Calculated properties

| Compound | Symmetry | Case | Functional | Remark | Result |
|---|---|---|---|---|---|
| decomposition of HI* to H* and I* on the (111) surface of NiSi2, Si-terminated and precovered with 6.9 I per nm² | - | lateral cell area: 1.15 nm² | rev-vdW-DF2 | this method missed its lab check on clean surfaces' barriers | reverse activation barrier from the separately adsorbed products 1.36 eV |
| amorphous In-Ga-Zn oxide (In:Ga:Zn = 3:1:1) | - | O atom (bonded to 2 In and 1 Ga; 3.28 Å from the defect) at an O vacancy with one H 4.0 Å away (charge -1; as H on metal; the missing O was bonded to 2 In and 2 Zn; the metals nearest to the vacant site are Ga at 1.6 Å, In at 1.6 Å, Zn at 2.1 Å, Ga at 3.2 Å and Zn at 3.4 Å) | HSE06 on r2SCAN geometries | such values missed their lab check; a learned potential made the glass; it may ionize in a larger cell; metals trap two of the electrons, and in HSE06 such forms are almost never as stable as charge +1 | quadrupole coupling C_Q of ¹⁷O 2.27 MHz |
| amorphous oxide of In and Zn in the atomic ratio 1:2 | - | O atom (bonded to 2 In and 2 Zn at 1.94 to 2.34 Å), quenched structure 6, no defects | LAK on r2SCAN geometries | such values missed their lab check; a learned potential made the glass | quadrupole coupling C_Q of ¹⁷O -1.98 MHz |
| (101) face of alpha-cristobalite SiO2 with 2.4 O-bound trimethylsilyl groups and 2.4 OH groups per square nanometre | - | S atom (in O2S; bonded to 2 O, and to C of the surface) of reacted SO2 (turned into CH3O2S (with CH3 from the slab, on Si)), adsorbed at a surface density of 0.61 × 10¹⁴ per cm² | PBEsol ΔSCF on r2SCAN+rVV10 geometries | not checked against measurements; one of several forms of this termination; other products may be lower | core-level S 2p3/2 binding-energy shift (relative to S bonded to 2 O in gaseous SO2) -3.30 eV |
| wurtzite ZnO | P63mc | interstitial Ni, charge +2, 2 unpaired electrons, no free-carrier scattering, 1e20 defects/cm³, averaged over directions | PBEsol (partly with r2SCAN force constants) + T-matrix and Boltzmann transport | the same calculation in r2SCAN missed its lab check on dopants that give free carriers; the defect's scattering is probably a little low; leaves out scattering by the defect's spin or reorientation | lattice thermal conductivity at 300 K (free paths limited by boundaries to 20 nm) 7.63 W/(m K); lattice thermal conductivity at 300 K (free paths limited by boundaries to 100 nm) 12.8 W/(m K); lattice thermal conductivity at 300 K (free paths limited by boundaries to 1000 nm) 20.2 W/(m K) |
| layered hexagonal (held flat) AlN with Be on 25% of the cation sites and Ti on 25% of the cation sites | - | stress-free, one quasi-random Al24Be12Ti12N48 cell | r2SCAN+rVV10 | - | volume per cation site 19.30 Å³; c/a ratio 1.306 |
| Si3H8* → SiH3SiHSiH3* + H* on Si-terminated C54-TiSi2(111) with preadsorbed N(CH3)2 at 3.7 nm⁻² | - | lateral cell area: 1.36 nm² | RPBE//rev-vdW-DF2 | the surface itself rearranges; the layer rearranges into a higher form than its reference, and a lower one may exist | reverse activation barrier from the separately adsorbed products 0.40 eV |
| amorphous oxide of In and Ga in the atomic ratio 1:5 | - | O atom (of those within 4 Å) whose 1s level changes most at an O vacancy (charge 0) | r2SCAN ΔSCF | not checked against measurements; a learned potential made the glass; some sites include a lasting rearrangement of the glass | core-level O 1s binding-energy shift (relative to its element's mean in the defect-free film, mean over the 11 sites where it's bonded to 1 In and 2 Ga) -0.22 eV |
| Sc in place of one Ni atom 1.4 Å below the Al-terminated NiAl(100) surface | - | - | rev-vdW-DF2 | this method missed its lab check on pure metals; the clean slab may be magnetic; metastable, as a structure with a displaced host atom lies lower | substitution energy (Sc taken from solid Sc, Ni returned to ferromagnetic solid Ni) 1.29 eV |
| polar orthorhombic (Pca21) HfO2 with Lu on 6.25% of the cation sites and compensating vacancies on 1.56% of the O sites | - | clamped to the polar phase's (001) plane at 0% biaxial strain, in its own lowest orientation, one quasi-random Hf30Lu2O63 cell | r2SCAN+rVV10 | - | volume per cation site 33.37 Å³; mean in-plane stress (positive if tensile) 0.0 GPa |
| 2H-aluminum nitride | - | hafnium atom occupying an aluminum lattice site paired with an yttrium atom occupying an aluminum lattice site, charge -1, spin 1, about Cs symmetry, nucleus: N with 2 Al at 1.80 Å, 1 Hf at 2.12 Å and 1 Y at 2.20 Å, 2.12 Å from the atom with the most spin | PBEsol on HSE06 geometries | - | isotropic ¹⁴N hyperfine coupling a -0.78 MHz; axial ¹⁴N hyperfine coupling b (A∥ = a + 2b) -0.81 MHz; quadrupole coupling eQVzz/h of ¹⁴N -0.90 MHz; net spin on the atom (in its Voronoi cell) 0.116 electrons |
| an extra Y atom in amorphous SiO2 with one OH group to six Si | - | charge +2, Fermi level at mid-gap, mean over cells' lowest sites | HSE06 on r2SCAN geometries | not checked against measurements; the glass is a bond-switching model | solution energy (against a free Y atom) -5.19 eV |
| amorphous oxide of In and Ga in the atomic ratio 1:1 | - | In atom (bonded to 4 O; to 5 O without the defect; 2.68 Å from the defect) at an O vacancy (charge +2; the missing O was bonded to 2 In and 1 Ga; nearest metals In at 2.1 Å, In at 2.7 Å, Ga at 3.0 Å, Ga at 3.0 Å and Ga at 3.2 Å) | LAK on r2SCAN geometries | such values missed their lab check, which had only other elements; a learned potential made the glass; includes a lasting rearrangement of the glass | quadrupole coupling C_Q of ¹¹⁵In -244 MHz |
| a shorted capacitor of polar (Pca21) ZrO2 (001) between Ti-ended TiN(111) electrodes | - | 8 cation planes thick, rock-salt TiN strained to fit the film, abrupt single-domain model, polarization counted from cubic fluorite, with 1 O removed for each outermost cation at its top interface, polarized away from the top interface | LDA on r2SCAN+rVV10 geometries | not checked against measurements; a band edge is near the Fermi level in r2SCAN+rVV10, so carriers may spill into the film | out-of-plane electric field in the film (negative if it opposes the polarization) -3.6 MV/cm |
| amorphous Ga2O3 | - | reaction Ga-O + H2 → Ga-H + H-O of one molecule with one Ga-O bond, at one 1.84 Å bond picked as typical, with the attacked Ga bonded to 5 O, and the leaving O to 3 Ga at angles of 99° and 129° to the bond | PBE0-D3(BJ) on r2SCAN+rVV10 geometries | not checked against measurements; a learned potential made the glass; the search is unsure in glasses with a metal | energy of the molecule beside the bond before it reacts (relative to the free gas and the empty glass) 0.01 eV |
| amorphous In-Zn oxide (In:Zn = 1:5) | - | O atom (bonded to 4 Zn at 1.95 to 2.05 Å), defect-free, quenched sample 4 | LAK on r2SCAN geometries | such values missed their lab check; a learned potential made the glass | quadrupole coupling C_Q of ¹⁷O 3.08 MHz |